[ωB97M-V//ωB97X-D3(BJ)] MnCl₂⁻ + O dissociation channel of electron attachment to an isolated MnOCl₂ molecule (remark: not checked against measurements; unsure, as CCSD(T) disagrees): thermodynamic threshold (T = 0 K) = 0.52 eV
[PBE0-D3(BJ)//ωB97X-D3(BJ)] electron-induced heterolytic cleavage SbCl₂I → SbClI⁺ + Cl⁻ in the gas phase (remark: not checked against measurements): thermodynamic threshold (T = 0 K) = 7.79 eV
[PBE0-D3(BJ)//ωB97X-D3(BJ)] dissociative electron capture by gaseous RuH₃ to give RuH₂ + H⁻ (remark: not checked against measurements): thermodynamic threshold (T = 0 K) = 1.84 eV
[PBE0-D3(BJ)//ωB97X-D3(BJ)] Rh(CO)₄⁺ + SiH₃⁻ channel in the electron-impact ion-pair dissociation of gas-phase Rh(SiH₃)(CO)₄ (remark: not checked against measurements): thermodynamic threshold (T = 0 K) = 7.98 eV
[ωB97M-V//ωB97X-D3(BJ)] AuI⁻ + I dissociation channel of electron attachment to an isolated AuI₂ molecule (remark: not checked against measurements): thermodynamic threshold (T = 0 K) = -0.38 eV
[r²SCAN-D4//ωB97X-D3(BJ)] gas-phase dissociative ionization e⁻ + GeMe2(NH2)2 → GeMe2(NH2)⁺ + NH2 + 2 e⁻ (remark: not checked against measurements): thermodynamic threshold (T = 0 K) = 9.50 eV
[CCSD(T)//ωB97X-D3(BJ)] the gas-phase dissociative ionization e⁻ + Si(iPr)Cl3 → Si(iPr)Cl2 + Cl⁺ + 2 e⁻ (remark: not checked against measurements): thermodynamic threshold (T = 0 K) = 17.71 eV
[CCSD(T)//ωB97X-D3(BJ)] PtS⁻ + S dissociation channel of electron attachment to an isolated PtS₂ molecule (remark: not checked against measurements): thermodynamic threshold (T = 0 K) = 1.27 eV
[r²SCAN-D4//ωB97X-D3(BJ)] the gas-phase dissociative ionization e⁻ + HfCl(NH2) → HfCl⁺ + NH2 + 2 e⁻ (remark: not checked against measurements; the spin-orbit correction may lower a closed shell slightly too much): thermodynamic threshold (T = 0 K) = 11.37 eV
[B2GP-PLYP-D3(BJ)//ωB97X-D3(BJ)] the gas-phase dissociative ionization e⁻ + GaEt → Ga + C2H5⁺ + 2 e⁻ (remark: not checked against measurements): thermodynamic threshold (T = 0 K) = 10.49 eV
[r²SCAN-D4//ωB97X-D3(BJ)] gas-phase dipolar dissociation e⁻ + GaBr₃(C₂H₄) → GaBr₃⁻ + C₂H₄⁺ + e⁻ (remark: not checked against measurements): thermodynamic threshold (T = 0 K) = 8.45 eV
[r²SCAN-D4//ωB97X-D3(BJ)] dissociative electron capture by gaseous ClO₂F to give ClO₂ + F⁻ (remark: not checked against measurements): thermodynamic threshold (T = 0 K) = -1.06 eV
[ωB97M-V//ωB97X-D3(BJ)] electron attachment to an isolated Ni(NH₂)₂ molecule with dissociation into neutral Ni(NH₂) and the NH₂⁻ anion (remark: not checked against measurements): thermodynamic threshold (T = 0 K) = 2.62 eV
[r²SCAN-D4//ωB97X-D3(BJ)] fragmentation of a free CrI molecule into Cr⁺ + I⁻ by inelastic electron scattering (remark: not checked against measurements): thermodynamic threshold (T = 0 K) = 6.96 eV
[r²SCAN-D4//ωB97X-D3(BJ)] the gas-phase ion-pair formation e⁻ + IrO2H → Ir(O)H⁺ + O⁻ + e⁻ (remark: not checked against measurements): thermodynamic threshold (T = 0 K) = 13.98 eV
[r²SCAN-D4//ωB97X-D3(BJ)] dissociative electron capture by gaseous NbOBr₂ to give NbOBr + Br⁻ (remark: not checked against measurements): thermodynamic threshold (T = 0 K) = 0.94 eV
[PBE0-D3(BJ)//ωB97X-D3(BJ)] gas-phase electron-impact dissociative ionization TaCl₄(NH₂) + e⁻ → NH₂⁺ + TaCl₄ + 2e⁻ (remark: not checked against measurements): thermodynamic threshold (T = 0 K) = 14.68 eV
[r²SCAN-D4//ωB97X-D3(BJ)] TaF⁻ + H dissociation channel of electron attachment to an isolated TaHF molecule (remark: not checked against measurements; a ground state's spin is unsure): thermodynamic threshold (T = 0 K) = 2.32 eV
[PBE0-D3(BJ)//ωB97X-D3(BJ)] gas-phase dissociative ionization e⁻ + ZnCl(hmds) → Zn(hmds) + Cl⁺ + 2 e⁻, hmds: bis(trimethylsilyl)amido (remark: not checked against measurements): thermodynamic threshold (T = 0 K) = 17.55 eV
[PBE0-D3(BJ)//ωB97X-D3(BJ)] the gas-phase ion-pair formation e⁻ + CoO → Co⁺ + O⁻ + e⁻ (remark: not checked against measurements): thermodynamic threshold (T = 0 K) = 10.15 eV
[B2GP-PLYP-D3(BJ)//ωB97X-D3(BJ)] gas-phase electron-impact dissociative ionization W(CO)₄(PH₃) + e⁻ → CO⁺ + W(CO)₃(PH₃) + 2e⁻ (remark: not checked against measurements): thermodynamic threshold (T = 0 K) = 16.07 eV
[PBE0-D3(BJ)//ωB97X-D3(BJ)] gas-phase dissociative ionization e⁻ + MoCpMe(CO) → MoCpMe⁺ + CO + 2 e⁻ (remark: not checked against measurements; a ground state's spin is unsure): thermodynamic threshold (T = 0 K) = 7.81 eV
[PBE0-D3(BJ)//ωB97X-D3(BJ)] gas-phase dissociative electron attachment e⁻ + HfCpCl → HfCl⁻ + Cp (remark: not checked against measurements; a ground state's spin is unsure): thermodynamic threshold (T = 0 K) = 4.19 eV
[CCSD(T)//ωB97X-D3(BJ)] electron-induced heterolytic cleavage TaI₂ → TaI⁺ + I⁻ in the gas phase (remark: not checked against measurements; a ground state's spin is unsure): thermodynamic threshold (T = 0 K) = 7.92 eV